First-principles data

| Compound | Case | Method | Remark | Result |
|---|---|---|---|---|
| amorphous HfO₂ surface with an OH density of 6.7 nm⁻² | reaction [C6H4FN]H* + Hf(NMe2)4 → [C6H4FN]Hf(NMe2)3* + HNMe2 (Hf(NMe2)4 = tetrakis(dimethylamido)hafnium) at a full inhibitor layer of FC6H4NH2 (bound by FC6H4NH2 + OH* → C6H5NF* + H2O; 3.3 per nm²), 1.19 nm² supercell, gas pressure 10 Pa | transition-state theory on rev-vdW-DF2//r2SCAN+rVV10 | not checked against measurements; an unconfirmed saddle; one patch of a glass that a learned potential made; other bonds change too; with estimated vibrations | log₁₀ of the net reaction rate per surface site (s⁻¹) at 150 °C, side reactions ignored -15.2; log₁₀ of the net reaction rate per surface site (s⁻¹) at 250 °C, side reactions ignored -13.7; log₁₀ of the net reaction rate per surface site (s⁻¹) at 350 °C, side reactions ignored -12.7 |
| (2×1) oxygen-covered W(110) surface (½ ML in threefold sites) | tetrakis(dimethylamido)hafnium adsorbed on a full inhibitor layer of butanethiol (bound by BuSH → C4H9S* + ½ H2; 5.3 per nm²), less one molecule per cell,, cell footprint 1.70 nm² | optB88-vdW//r2SCAN+rVV10 | not checked against measurements; the reference layer relaxed to a lower form | molecular adsorption energy (negative if bound) -0.84 eV |
| SiO₂(101) in the α-cristobalite phase functionalized with Si-H groups at 4.9 nm⁻² | reaction Ru(PhEt)(Et-chd) → RuC16H22(H)* (in which its Ru-C bond parts, with what it took from the surface in brackets; Ru(PhEt)(Et-chd) = (1-ethyl-1,4-cyclohexadiene)(ethylbenzene)ruthenium), 1.63 nm² supercell, gas pressure 10 Pa | transition-state theory on HSE06-D3(BJ)//r2SCAN+rVV10 | r2SCAN+rVV10 missed its lab check on sticking probabilities; a lower path may exist; with estimated vibrations | log10(k/s⁻¹) from the adsorbed state at 250 °C -3.1 |
| clean Mo(110) surface | (cyclopentadienyl)indium adsorbed on a full inhibitor layer of (dimethylamino)trimethylsilane (bound by SiMe3(NMe2) → SiC5H14N* + ½ H2; 2.0 per nm²), less one molecule per cell,, cell footprint 1.54 nm² | transition-state theory on optB88-vdW//r2SCAN+rVV10 | not checked against measurements; with estimated vibrations | Arrhenius activation energy of molecular desorption at 250 °C 2.05 eV; log10 of the first-order rate constant for molecular desorption in s⁻¹ at 150 °C -6.9; log10 of the first-order rate constant for molecular desorption in s⁻¹ at 250 °C -2.2; log10 of the first-order rate constant for molecular desorption in s⁻¹ at 350 °C 0.9 |
| clean Cu(111) surface | reaction HfCl4 → HfCl3* + Cl* at a full inhibitor layer of ethanol (bound by EtOH → C2H5O* + ½ H2; 4.7 per nm²), 1.48 nm² supercell, gas pressure 10 Pa | transition-state theory on rev-vdW-DF2//r2SCAN+rVV10 | not checked against measurements; an inhibitor lifts off the surface, over an unknown barrier; from a constrained structure, not a true saddle; includes a rearrangement of the surface; the inhibitors move aside, over an unknown barrier; the top may be a constrained point on the way into the layer; with estimated vibrations | Arrhenius activation energy E_a with the adsorbed state as initial state, T = 250 °C 0.49 eV; log10(k/s⁻¹) from the adsorbed state at 250 °C 8.4; log10 of the reverse rate constant in s⁻¹ at 250 °C -11.5; log10 of the fraction of impinging molecules that react at 250 °C -6.2 |
| bare (100) face of TiN | reaction [C5HF6O2]* + Mo(CO)6 → [C5HF6O2]Mo(CO)5* + CO at a full inhibitor layer of hexafluoroacetylacetone (enol) (bound by Hhfac → C5HO2F6* + ½ H2; 2.8 per nm²), less one molecule per cell,, cell footprint 1.78 nm² | optB88-vdW//r2SCAN+rVV10 | not checked against measurements; from a constrained structure, not a true saddle; its electronic state is in doubt | transition-state energy relative to the separated reactants 2.37 eV; energy barrier with respect to the adsorbed state 3.01 eV |
| hydroxylated h-La₂O₃(0001) with 10.0 OH nm⁻² | reaction MoO2Cl2 → MoO2Cl* + Cl*, 1.20 nm² supercell, gas pressure 10 Pa | transition-state theory on ωB97M-V//r2SCAN+rVV10 | r2SCAN+rVV10 missed its lab check on sticking probabilities; a higher saddle may lie on the way; an unconfirmed saddle; includes a surface proton's move; other bonds change too; the product can fall back, so it assumes a further step that takes 1 s; the product is barely a minimum; the slab has a lower form; the surface has many forms, and lower ones may exist; with estimated vibrations | log₁₀ of the net reaction rate per surface site (s⁻¹) at 150 °C, side reactions ignored -0.7; log₁₀ of the net reaction rate per surface site (s⁻¹) at 250 °C, side reactions ignored -0.5; log₁₀ of the net reaction rate per surface site (s⁻¹) at 350 °C, side reactions ignored -0.4; log₁₀ of the net reaction rate per surface site (s⁻¹) at 450 °C, side reactions ignored -0.3 |
| bare Si-Co-Si-terminated CoSi₂(111) surface | reaction Hf(NMe2)4 → Hf(NMe2)3* + NMe2* (Hf(NMe2)4 = tetrakis(dimethylamido)hafnium) at a full inhibitor layer of aniline (bound by aniline → C6H6N* + H*; 3.6 per nm²), less one molecule per cell,, 1.10 nm² supercell, gas pressure 10 Pa | transition-state theory on r2SCAN+rVV10 | not checked against measurements; from a constrained structure, not a true saddle; the product can fall back, so it assumes a further step that takes 1 s; with estimated vibrations | log₁₀ of the net reaction rate per surface site (s⁻¹) at 150 °C, side reactions ignored -36.3; log₁₀ of the net reaction rate per surface site (s⁻¹) at 250 °C, side reactions ignored -33.4; log₁₀ of the net reaction rate per surface site (s⁻¹) at 350 °C, side reactions ignored -31.4 |
| clean Ru(0001) surface | reaction Hf(NMe2)4 → C8H23HfN4* + H* (by C-H scission; Hf(NMe2)4 = tetrakis(dimethylamido)hafnium) at a full inhibitor layer of pentanenitrile (bound by BuCN → C5H8N* + ½ H2; 2.5 per nm²), less one molecule per cell,, 1.57 nm² supercell, gas pressure 10 Pa | transition-state theory on optB88-vdW//r2SCAN+rVV10 | not checked against measurements; a higher saddle may lie on the way; an unconfirmed saddle; assumes that the H is carried off; no path to this product was searched; with estimated vibrations | log₁₀ of the net reaction rate per surface site (s⁻¹) at 150 °C, side reactions ignored 4.1; log₁₀ of the net reaction rate per surface site (s⁻¹) at 250 °C, side reactions ignored 4.1; log₁₀ of the net reaction rate per surface site (s⁻¹) at 350 °C, side reactions ignored 4.0 |
| clean Co(0001) surface | reaction C2H5O* + H2 → EtOH + H* at a full inhibitor layer of ethanol (bound by EtOH → C2H5O* + ½ H2; 5.4 per nm²), 1.47 nm² supercell, gas pressure 10 Pa | transition-state theory on r2SCAN+rVV10 | this method missed its lab check on layers' densities and losses; a bond of the adsorbed molecule is much longer than in the gas; the loss may only thin the layer | log₁₀ of the net reaction rate per surface site (s⁻¹) at 150 °C, side reactions ignored -3.2; log₁₀ of the net reaction rate per surface site (s⁻¹) at 250 °C, side reactions ignored -2.1; log₁₀ of the net reaction rate per surface site (s⁻¹) at 350 °C, side reactions ignored -1.3; log₁₀ of the net reaction rate per surface site (s⁻¹) at 450 °C, side reactions ignored -0.7 |
| distorted bare cubic TaN(100) surface | reaction HfCp2Cl2 → Hf(C5H5)Cl2* + C5H5* (HfCp2Cl2 = dichlorobis(cyclopentadienyl)hafnium), 1.54 nm² supercell, gas pressure 10 Pa | transition-state theory on r2SCAN+rVV10 | this method missed its lab check on sticking probabilities; a higher saddle may lie on the way; a structure isn't fully relaxed; its electronic state is in doubt; the ideal slab's distortion is peculiar to this cell; the product can fall back, so it assumes a further step that takes 1 s; the saddle covers only part of the step; with estimated vibrations | log₁₀ of the net reaction rate per surface site (s⁻¹) at 150 °C, side reactions ignored 2.7; log₁₀ of the net reaction rate per surface site (s⁻¹) at 250 °C, side reactions ignored 2.2; log₁₀ of the net reaction rate per surface site (s⁻¹) at 350 °C, side reactions ignored 1.8; log₁₀ of the net reaction rate per surface site (s⁻¹) at 450 °C, side reactions ignored 1.6 |
| amorphous Si3N4 with 4.3 NH2 and 4.3 NH per nm², carrying the product of N-H* + MoCp2H2 → N-MoH2(C5H5)* + CpH | reaction MoH2(C5H5)* + H2 → MoH3* + CpH, 1.16 nm² cell | r2SCAN+rVV10 | not checked against measurements; a lower path may exist; its edge-sharing tetrahedra may be unusually reactive; one patch of a glass that a learned potential made; the slab has a lower form | transition-state energy relative to the separated reactants 0.39 eV |
| NiSi(010) (bare, space group Pnma, shortest axis b) | reaction Ru(EtCp)2 → Ru(EtCp)* + EtCp* (Ru(EtCp)2 = bis(ethylcyclopentadienyl)ruthenium) at a full inhibitor layer of (dimethylamino)trimethylsilane (bound by SiMe3(NMe2) → SiC5H14N* + ½ H2; 0.9 per nm²), cell footprint 1.13 nm² | optB88-vdW//r2SCAN+rVV10 | not checked against measurements; the slab has a lower form | E(adsorbed products) − E(separated reactants) -1.49 eV |